Computed values

The point defect v_{Cd}[0] in ordered Cd0.25Zn0.75O (P3m1) (supercell of 32 atoms) was studied in DFT (PBE) (remark: doubtful: the moment doesn't fit the electron count, so bands are partly filled on this k-mesh), where its net spin moment of the cell equals 1.81 μB and its largest spin moment on one atom equals 0.367 μB.

The point defect Ga_{Pb} in vacancy-ordered double perovskite Cs2PbCl6 (Fm-3m) (1 in every 4 substituted) was studied in DFT (PBE), where its net spin moment of the cell equals 0.999 μB and its largest spin moment on one atom equals 0.115 μB.

The point defect Sb_{Ge} (site 1 of 2) in ordered Ge1.5Si1.5N4 (C2) (1 in every 6 substituted) was studied in r2SCAN meta-GGA, where its net spin moment of the cell equals 1 μB and its largest spin moment on one atom equals 0.151 μB.

Within DFT (PBE), the point defect In_{Si} (site 1 of 2) in Sn2GeSi3N8 (C2) (1 in every 6 substituted) is found to have a net spin moment of the cell of 1 μB and a largest spin moment on one atom of 0.181 μB.

The point defect P_{Se} (site 5 of 5) in ordered MoS0.75Se1.25 (P3m1) (20% P-doped) was studied in rev-vdW-DF2 (remark: doubtful), where its net spin moment of the cell equals 0.407 μB and its largest spin moment on one atom equals 0.179 μB.

The point defect v_{Sc}[0] in ScInGa2O6 (R3) (supercell of 40 atoms) was studied in DFT (PBEsol), where its net spin moment of the cell equals 2.999 μB and its largest spin moment on one atom equals 0.410 μB.

The point defect Al_{Sb}[0] in ordered AlP0.5Sb0.5 (P-4m2) (supercell of 32 atoms) was studied in mBJ, where its net spin moment of the cell equals 2 μB and its largest spin moment on one atom equals 0.151 μB.

Within PBE+D3, the point defect Zn_{Ga} (site 2 of 2) in Ga3AlN2P2 (Cmm2) (16.7% Zn-doped) (remark: doubtful) is found to have a net spin moment of the cell of 0.307 μB and a largest spin moment on one atom of 0.054 μB.

The point defect Ga_{Zn} in ordered Cd0.75Zn0.25Te (P-43m) (1 in every 4 substituted) was studied in DFT (PBEsol) (remark: doubtful), where its net spin moment of the cell equals 0.499 μB and its largest spin moment on one atom equals 0.109 μB.

The point defect v_{Cu}[0] (site 2 of 2) in Cu2AlGaS4 (I-4) (supercell of 32 atoms) was studied in r²SCAN+rVV10 (remark: doubtful: the moment doesn't fit the electron count, so bands are partly filled on this k-mesh), where its net spin moment of the cell equals 0.800 μB and its largest spin moment on one atom equals 0.086 μB.

Mn substituting for Ti in TiPtSi (F-43m) (12.5% Mn) was studied in r2SCAN meta-GGA, where its net spin moment of the cell equals 3 μB and its largest spin moment on one atom equals 3.848 μB.

Within DFT-LDA, Cl substituting for S (5-fold site) in Sr2SnS4 (Ama2) (6.25% Cl) is found to have a net spin moment of the cell of 0.978 μB and a largest spin moment on one atom of 0.303 μB.

The point defect v_{Si}[0] in Mg2SnSiN4 (I-4) (supercell of 40 atoms) was studied in DFT (PBEsol), where its net spin moment of the cell equals 4.002 μB and its largest spin moment on one atom equals 0.539 μB.

Al substituting for Si (site 2 of 2) in GeSi5N8 (I-4) (1 in 10) was studied in DFT-LDA, where its net spin moment of the cell equals 0.999 μB and its largest spin moment on one atom equals 0.085 μB.

Within revPBE+D3(BJ), the point defect H_{i}[0] in Zn6S3SeTe2 (Pmm2) (supercell of 24 atoms) is found to have a net spin moment of the cell of 0.960 μB and a largest spin moment on one atom of 0.547 μB.

Within DFT (PBE), the point defect v_{Ti}[0] in TiO2 (P3121) (supercell of 27 atoms) is found to have a net spin moment of the cell of 2 μB and a largest spin moment on one atom of 0.295 μB.

Within DFT (PBEsol), Ga2B4GeP5 (Cm) (pair arrangement: intermediate) (remark: doubtful) is found to have a net spin moment of the cell of 0.160 μB, a largest spin moment on one atom of 0.030 μB and an interaction energy of the pair (negative for attraction) of -0.608 eV.

The point defect As_{Te} (site 3 of 3) in a sheet of ordered AlTe0.5Se0.5 (11.1% As-doped) was studied in PBE+D3(BJ), where its net spin moment of the cell equals 1 μB and its largest spin moment on one atom equals 0.404 μB.

Within PBEsol0, the point defect Al_{Sn} in SnS2 (Fd-3m) (12.5% Al-doped) (remark: doubtful) is found to have a net spin moment of the cell of 0.498 μB and a largest spin moment on one atom of 0.050 μB.

The point defect Zn_{Al} in AlCl3 (C2/m) (12.5% Zn doping, -1.5% biaxial strain in the (001) plane) was studied in PBEsol0, where its net spin moment of the cell equals 1 μB and its largest spin moment on one atom equals 0.096 μB.

The point defect As_{S} in CuBiSCl2 (Cmcm) (1 in every 6 substituted) was studied in PBEsol+D3(BJ) (remark: doubtful), where its net spin moment of the cell equals 0.368 μB and its largest spin moment on one atom equals 0.071 μB.

Within r2SCAN meta-GGA, the point defect v_{Te}[0] in Zn3TeO6 (R3) (supercell of 40 atoms) is found to have a net spin moment of the cell of 6 μB.

Within DFT (PBEsol), the point defect v_{Ti}[0] (site 1 of 3) in TiSiC2 (P3m1) (supercell of 36 atoms) (remark: doubtful: the moment doesn't fit the electron count, so bands are partly filled on this k-mesh) is found to have a net spin moment of the cell of 0.547 μB and a largest spin moment on one atom of 0.044 μB.

Within DFT (PBE), the point defect I_{Se} in a sheet of ordered AlSe0.5S0.5 (1 in every 9 substituted) (remark: doubtful: the moment doesn't fit the electron count, so bands are partly filled on this k-mesh) is found to have a net spin moment of the cell of 0.785 μB and a largest spin moment on one atom of 0.065 μB.

The point defect Ga_{Sn} in ZrSnS4 (P3m1) (1 in every 4 substituted) was studied in HSE06 hybrid DFT (remark: doubtful), where its net spin moment of the cell equals 0.500 μB and its largest spin moment on one atom equals 0.063 μB.

Within DFT (PBE), the point defect C_{N} (site 1 of 2) in beta-Sn3N4 (1 in every 16 substituted) is found to have a net spin moment of the cell of 1 μB and a largest spin moment on one atom of 0.777 μB.

Within DFT (PBE), S substituting for Cl (next to 1 Cd and 1 Pb) in Cs2PbCdCl6 (P4/mmm) (1 in 24) (remark: doubtful: the moment doesn't fit the electron count, so bands are partly filled on this k-mesh) is found to have a net spin moment of the cell of 0.750 μB and a largest spin moment on one atom of 0.371 μB.

The point defect S_{Br} in Na3OBr (Pm-3m) (14.3% S-doped) was studied in DFT (PBE), where its net spin moment of the cell equals 0.999 μB and its largest spin moment on one atom equals 0.145 μB.

A neutral O vacancy (site 2 of 4) in Bi2TiMoO8 (C2) (24-atom cell) was studied in DFT-LDA (remark: doubtful: the moment doesn't fit the electron count, so bands are partly filled on this k-mesh), where its net spin moment of the cell equals 0.629 μB and its largest spin moment on one atom equals 0.362 μB.

Within DFT (PBEsol), the point defect Nb_{Hf} in ordered Hf0.5Ti0.5O2 (I-4m2) (1 in every 5 substituted) (remark: doubtful) is found to have a net spin moment of the cell of 0.117 μB and a largest spin moment on one atom of 0.024 μB.

The point defect Pb_{K} in rocksalt KI (1 in every 16 substituted) was studied in DFT (PBEsol), where its net spin moment of the cell equals 0.998 μB and its largest spin moment on one atom equals 0.291 μB.

Bi substituting for Nb in Li2NbOsO6 (R-3) (1 in 4) was studied in DFT (PBEsol) (remark: doubtful), where its net spin moment of the cell equals 2.626 μB and its largest spin moment on one atom equals 0.539 μB.